Simulation summary

[r2SCAN] rhombohedral ordered In₁.₅Ga₀.₅S₃ (#146): energy of formation = -0.7 eV per atom
[PET-OMAD-S (machine-learned potential)] hexagonal Ti₃Ir₂Ga₃ (#189): energy of formation = -0.7 eV per atom
[vdW-DF2] rhombohedral La₂Te₂S (#166): energy of formation = -1.8 eV per atom
[PET-OMAD-S+D3(BJ) (machine-learned potential)] cubic ZrOsIrAl (#216): energy of formation = -0.7 eV per atom